Calculated properties

Q: What does r²SCAN give for the 197Au Mössbauer spectrum of Au$_{2}$Ga$_{3}$ (P$\bar{3}$m1, No. 164)?
A: The gold quadrupole splitting Δ is 1.37 mm/s, the electric field gradient (EFG) V$_{zz}$ at gold nuclei is 12.9 ×10²¹ V/m² and the EFG asymmetry parameter η at the Au site is 0.00.

Task: estimate the r2SCAN with spin–orbit coupling result for CrGeOS (Amm2, No. 38).
Answer: m$_{orb}$(Cr) for M ∥ [0 1 0.23] -0.022 μ_B and m$_{orb}$(Cr) for M ∥ [0 1 −0.17] -0.022 μ_B

Task: estimate the r2SCAN+U result for Ca2CoRuO6 (P-1).
Answer: magnetic moment 0.00 Bohr magnetons per atom

Q: What does r2SCAN+rVV10 give for Y$_{4}$IrTe$_{3}$ (Cmmm, No. 65)?
A: The DOS(E$_{F}$) is 0.38 per eV per atom and the unenhanced Sommerfeld coefficient γ is 7.12 mJ/(mol K²).

Task: estimate the r²SCAN result for the 193Ir Mössbauer spectrum of MgCo$_{2}$IrC (P4/mmm, No. 123).
Answer: iridium quadrupole splitting Δ -3.43 mm/s, electric field gradient (EFG) V$_{zz}$ at iridium nuclei -22.3 ×10²¹ V/m² and EFG asymmetry parameter η at the Ir site 0.00

Task: estimate the r²SCAN result for BaAu$_{4}$In$_{2}$ (I4/mcm, No. 140).
Answer: electric field gradient (EFG) V$_{zz}$ at gold nuclei -14.1 ×10²¹ V/m² and EFG asymmetry parameter η at the Au site 0.88

Q: What does GW (G0W0@r2SCAN) give for NdCuW$_{2}$O$_{8}$ (P$\bar{1}$, No. 2) (remark: 4f levels left out)?
A: The calculated minimum direct band gap is 2.87 eV, the calculated fundamental gap including spin–orbit effects is 2.69 eV and the calculated min. direct gap (incl. SOC) is 2.82 eV.

Task: estimate the r²SCAN result for the 197Au Mössbauer spectrum of Ca$_{2}$CuAuN (P2$_{1}$/m, No. 11).
Answer: gold quadrupole splitting Δ -3.47 mm/s, electric field gradient (EFG) V$_{zz}$ at gold nuclei -31.7 ×10²¹ V/m² and EFG asymmetry parameter η at the Au site 0.45

Q: What does r2SCAN+rVV10 give for Cs$_{6}$Cl$_{5}$ (C2/m, No. 12)?
A: The volume per atom is 46.0 Å³/atom.

Q: What does r2SCAN+rVV10 with HSE06 band edges give for 1L BiOCl supported on Pt(110) (remark: this method failed a lab check: a barrier's change between two contacts, against spectra)?
A: The n-type SBH is 0.045 eV.

Q: What does r²SCAN give for La2NiRhSn4 (Amm2)?
A: The elastic shear modulus is 32.0 GPa, the elastic modulus (E) is 85.2 GPa, the Poisson's ratio ν is 0.33 and the A^U is 0.57.

Task: estimate the r²SCAN result for the 197Au Mössbauer spectrum of Ca$_{4}$Pd$_{7}$Au$_{6}$ (Im$\bar{3}$m, No. 229).
Answer: gold quadrupole splitting Δ -2.05 mm/s, electric field gradient (EFG) V$_{zz}$ at gold nuclei -19.3 ×10²¹ V/m² and EFG asymmetry parameter η at the Au site 0.00

Task: estimate the r²SCAN result for CeHg$_{3}$ (P6$_{3}$/mmc, No. 194).
Answer: number of electrons in occupied 5d states per Ce atom 2.7, DOS-weighted average of E − E$_{F}$ over occupied Ce 5d states -2.19 eV, number of electrons in occupied 4f states per Ce atom 1.2, DOS-weighted average of E − E$_{F}$ over occupied Ce 4f states -0.50 eV, number of electrons in occupied 5d states per Hg atom 9.9 and DOS-weighted average of E − E$_{F}$ over occupied Hg 5d states -7.57 eV

Q: What does r2SCAN+rVV10 give for amorphous Sb33Te67 (remark: a learned potential made the glass)?
A: The density (d) is 5.863 g/cc and the mean bond length ⟨d⟩ is 2.881 Å.

Task: estimate the r²SCAN result for Li$_{4}$SnOsO$_{6}$ (C2, No. 5).
Answer: effective mass of electrons 7.70 mₑ

Task: estimate the r²SCAN result for Cu$_{2}$InAlSe$_{2}$S$_{2}$ (C2, No. 5).
Answer: u$_{rms}$(S) along a at 298 K 0.095 Å, rms vibrational amplitude of S in the b direction at 298 K 0.098 Å and root-mean-square displacement of sulfur along the c axis at 298 K 0.095 Å

Task: estimate the r2SCAN with HSE06 band edges result for Gd replacing Ca in CaGa$_{2}$S$_{4}$ (Fddd, No. 70) (8a site (0.12, 0.12, 0.12), most favorable growth conditions for the defect).
Answer: defect formation energy with E$_{F}$ halfway between the VBM and CBM 0.15 eV

Task: estimate the r2SCAN+rVV10 with HSE06 band edges result for P-4m2 AlInP2(001) [zincblende (100)] on I4mm Pb2ZrTiO6(110) [perovskite (100)].
Answer: VBM of the film relative to the substrate 1.94 eV and CBM of the film relative to the substrate 1.01 eV

Q: What does r²SCAN give for LaMn$_{3}$Si$_{2}$ (C2/m, No. 12) (remark: With all its spins parallel, the crystal lies 130 meV per spin above this order in r2SCAN, which is far more than in the model. So its spins don't follow the model, and none of these values can be relied on)?
A: The Weiss temperature is 114 K.

Q: What does r2SCAN+rVV10 give for K$_{3}$AcU$_{2}$Te$_{6}$ (C2/m, No. 12)?
A: The calculated fundamental gap including spin–orbit effects is 0.25 eV.

Task: estimate the r2SCAN+rVV10 with HSE06 band edges result for the PbSe(100)/FeGa$_{3}$(001) heterointerface (remark: this method missed its lab check).
Answer: CBM of the film relative to the substrate -0.46 eV

Task: estimate the HSE result for interstitial H in chalcopyrite BeSnAs2 (I-42d).
Answer: (−/+) defect level above the top of the valence band 0.86 eV and (−/+) defect level below the bottom of the conduction band 0.47 eV

Q: What does r²SCAN give for Ti$_{3}$RhPd$_{2}$ (Pmmm, No. 47)?
A: The electric field gradient (EFG) V$_{zz}$ at rhodium nuclei is -4.41 ×10²¹ V/m², the EFG asymmetry parameter η at the Rh site is 0.46, the electric field gradient (EFG) V$_{zz}$ at palladium nuclei is -2.67 ×10²¹ V/m², the EFG asymmetry parameter η at the Pd site is 0.40, the magnitude of e²qQ/h at the Pd site is 42.7 MHz and the max. NQR freq. (Pd) is 12.4 MHz.

Task: estimate the r²SCAN result for La2RhAl4Ge2 (I4/mmm).
Answer: shortest Rh–Al bond length 2.52 Å, shortest Al–Ge bond length 2.80 Å and shortest La–Ge bond length 3.10 Å